Within r2SCAN+D3(BJ), a neutral vacancy on the P sublattice (4-fold site) in InBP<sub>2</sub> (#160) (28-atom supercell) is found to have a DOS within ~0.4 eV of E<sub>F</sub> of 0.119 states/eV per atom.
Within LAK, Si<sub>7</sub>CGe<sub>6</sub> (#8) is found to have a DOS within ~0.4 eV of E<sub>F</sub> of 0.043 states/eV per atom.
Within DFT (PBE), neutral Ir on the W site in WIrO<sub>4</sub> (#109) (24-atom supercell) is found to have a DOS within ~0.4 eV of E<sub>F</sub> of 0.407 states/eV per atom.
Zn-site Mg (next to 5 Pt and 1 Zn) in Pt<sub>3</sub>Zn<sub>3</sub>Ge<sub>2</sub> (#6) (16.7% Mg doping) was studied in DFT (PBEsol), where its DOS within ~0.4 eV of E<sub>F</sub> equals 0.319 states/eV per atom.